- a-InGaZnO4 cooled at a rate of 3 × 10¹² K/s, O atom (bonded to 1 Ga and 2 Zn at 1.79 to 1.97 Å), defect-free, melt-quenched sample 4: r2SCAN with semicore states (remark: such values missed their lab check; a learned potential made the glass) oxygen-17 quadrupolar coupling C_Q 5.31 MHz